First-principles data

rev-vdW-DF2 predicts that the decomposition of surface-bound CH2C(O)CHC(CH)O to surface-bound CH2C(O)CHC(C)O and hydrogen adatom on Co(0001) has a C-H distance in the transition state (breaking bond) of 1.65 Å, a magnitude of the transition state's imaginary frequency (rigid slab) of 754 cm-1, a net Bader charge on the adsorbate in the transition state of -1.79 e and a zero-point correction to the forward barrier of -0.12 eV.

r2SCAN on r2SCAN+rVV10 geometries predicts that the adsorbed product of the step O-Hf(NEtMe)3* → O-HfH(NEtMe)2* + MeN=CHMe (earlier: Hf(NEtMe)4 binds at O-H and loses NEtMe as HNEtMe) on surface-hydroxylated m-HfO2(-111) (2.3 OH_t and 2.3 OH_br per nm²) (adsorbed at an areal density of 0.76/nm²) (remark: the product may have lower forms) has a shift of the vacuum level by the adsorbate (relative to the adsorbate-free surface) of -0.47 eV.

DD-PBE0 gives O at an interstitial site in a-Ga2O3 (site where the 0 charge state forms a peroxide anion, each O coordinated to two Ga, at 1.97 and 1.98 Å for one O and 1.94 and 1.95 Å for the other) (remark: a learned potential made the glass; not checked against measurements, and a related check on crystals missed; a single hole may be bound too weakly; one site in one model) an effective correlation energy U of -0.63 eV.

ωB97M-V//ωB97X-D3(BJ) gives gas-phase decomposition of the Cr(OH)2⁻ anion to OH⁻ and neutral Cr(OH) (remark: not checked against measurements) a dissociation energy at 0 K of 3.23 eV.

r2SCAN+rVV10 predicts that scandium-doped Hf0.5Zr0.5O2 in the polar Pca2_1 phase, Sc on 6.25% of cation sites with compensating V_O on 1.56% of O sites (biaxially strained (+3%) (001) film, one Hf15Zr15Sc2O63 special quasi-random supercell, monodomain state, direction 1 the long axis and direction 3 the polar axis, with P measured from fluorite) has a clamped-ion piezoelectric constant e33 of 0.53 C/m², an internal-strain part of the piezoelectric constant e33 of -2.82 C/m² and a clamped-ion elastic constant C33 of 404 GPa.

ωB97X-D3(BJ) gives gaseous c-C4H2F6⁺ (doublet, rearranged, cation of: 1,1,2,2,3,3-hexafluorocyclobutane) a least positive Hirshfeld charge on one F atom of -0.02 e, a most positive Hirshfeld charge on one F atom of 0.05 e, a lowest Hirshfeld spin population on one F atom of 0.01 and a highest Hirshfeld spin population on one F atom of 0.08.

r2SCAN+rVV10//rev-vdW-DF2 gives Si2H6 adsorbed on Si-terminated CoSi2(111) (remark: the same calculation in rev-vdW-DF2 missed its lab check on binding energies; an adsorbed state has a lower form, perhaps behind a barrier) a harmonic free energy of adsorption at 10 Pa (200 °C) of 0.75 eV, a harmonic free energy of adsorption at 10 Pa (300 °C) of 0.96 eV and a harmonic free energy of adsorption at 10 Pa (400 °C) of 1.17 eV.

HISS gives interstitial O near the interface of amorphous HfO2 on amorphous In3GaZn2O8 (2.8 Å into the amorphous HfO2 from interface 1, bonded to 3 Hf + 1 O at charge +2, bonded to 3 Hf at charge -2, Fermi level at the VBM of amorphous In3GaZn2O8, against O2 molecules) (remark: one site in one model; includes a wider rearrangement of the stack; the defect moves or rebonds away from this site; not checked against measurements) a formation energy (charge -2) of 3.81 eV.